## La4Ir2Au5 (space group P2/m)
r2SCAN results
Re(ε) at 633 nm: -0.18
imaginary permittivity ε″ at 633 nm: 17

## CaLaZn3 (space group Cmcm)
r2SCAN results
ρλ figure of merit along the worst transport axis: 34.7 ×10⁻¹⁶ Ω m²

## Sr2Mg2Sb3 (space group C2/m), 121Sb Mössbauer spectrum
r²SCAN+rVV10 results
average isomer shift relative to InSb: 1.20 mm/s

## Ca8Mg2Ni (space group C2/m)
r2SCAN results
C46: 3.5 GPa

## EuCl2F (space group C2/c)
r2SCAN results
Cl-site Vzz: -6.84 ×10²¹ V/m²
EFG asymmetry parameter η at the Cl site: 0.25
Cl quadrupolar coupling constant CQ (absolute value): 13.5 MHz
maximum chlorine nuclear quadrupole resonance (NQR) frequency: 6.82 MHz
F-site Vzz: 4.62 ×10²¹ V/m²
EFG asymmetry parameter η at the F site: 0.02

## C14H11EuN2O11 (space group P-1)
r²SCAN+rVV10 results
spin splitting between the valence band edges: 0.12 eV
CBM offset between the two spin channels: 2.21 eV

## VFeB4 (space group P6/mmm)
r2SCAN results
V-site Vzz: 1.60 ×10²¹ V/m²
EFG asymmetry parameter η at the V site: 0.48
V quadrupolar coupling constant CQ (absolute value): 2.02 MHz
maximum vanadium nuclear quadrupole resonance (NQR) frequency: 0.422 MHz
Fe-site Vzz: 5.98 ×10²¹ V/m²
EFG asymmetry parameter η at the Fe site: 0.67

## ScHf5Si4 (space group P4/m)
r2SCAN results
Sc 3d partial density of states at the Fermi level per eV per Sc atom: 1.17
Hf 5d partial density of states at the Fermi level per eV per Hf atom: 0.79
Si 3p partial density of states at the Fermi level per eV per Si atom: 0.098

## Tl2PmP2S7 (space group C2/m)
r²SCAN+rVV10 results
volume per atom: 24.9 Å3/atom

## K3TlMn2Cl9 (space group P-3m1)
r²SCAN+U+rVV10 results
formation energy per atom: -1.71 eV/atom

## Mg2IrCu (space group P4/mmm)
r2SCAN results
average partial charge on magnesium by Bader partitioning: 1.59 e
average partial charge on iridium by Bader partitioning: -2.06 e
average partial charge on copper by Bader partitioning: -1.12 e

## La2ScHfPt2 (space group Ibam)
r2SCAN results
C_abs/V of a small sphere in water (400–700 nm): 20 μm²/μm³
C_abs/V of a small sphere in water (700–1350 nm): 6.7 μm²/μm³

## PbC4O4 (space group I41/amd)
r²SCAN+SOC results
hole-band spin splitting: 0.00 meV
linear spin-splitting coefficient for holes: 0.00 eV Å
conduction-band spin splitting: 0.00 meV
conduction-band spin-splitting coefficient α: 0.00 eV Å

## GeAs3 (space group R-3m)
r²SCAN+rVV10 results
Ge-site Vzz: 1.64 ×10²¹ V/m²
EFG asymmetry parameter η at the Ge site: 0.00
Ge quadrupolar coupling constant CQ (absolute value): 7.78 MHz
maximum germanium nuclear quadrupole resonance (NQR) frequency: 1.30 MHz
As-site Vzz: -6.65 ×10²¹ V/m²
EFG asymmetry parameter η at the As site: 0.86

## BaSrGa2Ge2 (space group P63/mmc)
r2SCAN results
occupation n_4s per Ge atom: 1.4
occupied Ge 4s band centre relative to EF: -8.85 eV
occupation n_4p per Ge atom: 3.3
occupied Ge 4p band centre relative to EF: -2.76 eV

## Ba3Pt3Zn (space group C2/m)
r2SCAN results
distance between the nearest platinum and zinc atoms: 2.61 angstrom
minimum Pt–Pt interatomic distance: 2.88 angstrom
distance between the nearest barium and platinum atoms: 3.20 angstrom